First-principles data

r2SCAN gives the (10-10) surface of CrPdAs (space group P-62m) (11.2 Å film) a work function of 4.66 eV.

LDA predicts that Al2 Cu8 Ga1(1 0 0) (space group P-1) (10.6-Å-thick slab) has a work function of 4.75 eV.